Formula, Symmetry, System, Method, Remark, Top optical phonon [cm⁻¹]
Ge4Si3C, Pm, "biaxial ε∥ = -2.4%, (100) plane", DFT-PBEsol, without LO-TO splitting, 592
ordered CaSi0.5Ge0.5O3, Fm-3m, -, MACE-MPA-0 (machine-learned potential), without LO-TO splitting, 862
hafnium zirconium arsenide Hf2Zr2As, P-3m1, -, DFT-HSE06, without LO-TO splitting, 254
strontium nickel gallium germanide Sr2Ni2GaGe, P4mm, -, SevenNet-l3i5 (machine-learned potential), without LO-TO splitting, 217
Ir2CuAgAl4, C222, -, PET-OMat-S (machine-learned potential), without LO-TO splitting, 461
La4Pd2Zn2BC, I4/mmm, under uniaxial strain of -1.2% in the [100] direction, DFT-PBEsol, without LO-TO splitting, 802
LiCdTeI, R3m, -, DFT-PBEsol, without LO-TO splitting, 306
Be2Zn3Se4Te, R3m, "biaxial ε∥ = -3%, (11-20) plane", DFT-HSE06, without LO-TO splitting, 575
AlPO4, P21, "biaxial ε∥ = +2.4%, (001) plane", DFT-r2SCAN, without LO-TO splitting, 1266
yttrium scandium aluminum silicide YSc3Al4Si4, Cm, -, DFT-r2SCAN, without LO-TO splitting, 388
Co3InAl2 intermetallic, P4/mmm, -, MACE-MPA-0 (machine-learned potential), without LO-TO splitting, 332
In3GaP2Sb2, C2, +1% biaxial strain in the (100) plane, DFT-PBEsol, without LO-TO splitting, 328
titanium zinc germanide TiZnGe, P-6m2, -, DFT-PBEsol, without LO-TO splitting, 248
Cu2InGaSe3S, P1, -, DFT-HSE06, without LO-TO splitting, 323
HfTiN2O, I4mm, "biaxial ε∥ = +0.8%, (110) plane", DFT-r2SCAN, without LO-TO splitting, 788
zirconium tungsten molybdenum nitride ZrWMoN2, Cc, -, MACE-MPA-0 (machine-learned potential), without LO-TO splitting, 436
Y2ZnIn intermetallic, Fm-3m, "biaxial ε∥ = +0.5%, (110) plane", DFT-PBEsol, without LO-TO splitting, 156
Rb2NaTcO4, I-4, -, DFT-r2SCAN, without LO-TO splitting, 805
strontium iridium germanide SrIrGe2, R-3m, -, MACE-MPA-0 (machine-learned potential), without LO-TO splitting, 170
beryllium mercury telluride Be2Hg5Te7, R3m, -, DFT-r2SCAN, without LO-TO splitting, 480
ordered Ga0.8Al0.2P0.6As0.4, R3m, -, DFT-r2SCAN, without LO-TO splitting, 427
niobium ruthenium nitride Nb2RuN, P-6m2, -, DFT-PBEsol, without LO-TO splitting, 530
Zn3TeS2, I212121, "biaxial ε∥ = +3%, (001) plane", DFT-PBEsol, without LO-TO splitting, 304
ScPtLi2 intermetallic, P4/mmm, 10 GPa, DFT-r2SCAN, without LO-TO splitting, 484